Calculated properties

[hybrid DFT (HSE06)] Ni₄YAs [Cmmm]: computed electronic band gap = 0.00 eV
[hybrid DFT (HSE06)] C₈H₂₄Cu₅N₃₄ [P-1]: computed electronic band gap = 2.56 eV